First-principles data

[r2SCAN+rVV10] hexagonal Ca(SH)I (P6_3mc): energy separation between the two highest valence bands = 0.00 eV